First-principles data

According to MACE-MPA-0 (machine-learned potential), RuNi<sub>3</sub>Ge<sub>2</sub>Si<sub>2</sub> (Pm) ((001) biaxial strain, ε = -1%) has an elastic strain energy of 1.885 meV atom⁻¹ and a mean in-plane stress σ<sub>∥</sub> (positive = tensile) of -2.296 GPa.
At the PET-OMat-S (machine-learned potential) level, SnGe (F-43m) ((110) biaxial strain, ε = -0.5%) shows an elastic strain energy of 0.444 meV atom⁻¹ and a mean in-plane stress σ<sub>∥</sub> (positive = tensile) of -0.482 GPa.
At the PET-OMat-S (machine-learned potential) level, rock-salt SnSe (Fm-3m) (+2.4% biaxial strain in the (110) plane, other dimensions held) shows an elastic strain energy of 10.25 meV atom⁻¹ and a mean in-plane stress σ<sub>∥</sub> (positive = tensile) of 2.315 GPa.
According to GGA-PBEsol, a freestanding sheet of WMoS<sub>4</sub> (ε<sub>yy</sub> = +3%, other strain components zero, y in-plane and ⊥ shortest lattice vector) has an elastic strain energy of 10.74 meV atom⁻¹ and a uniaxial stress (tension positive) of 4.015 N/m.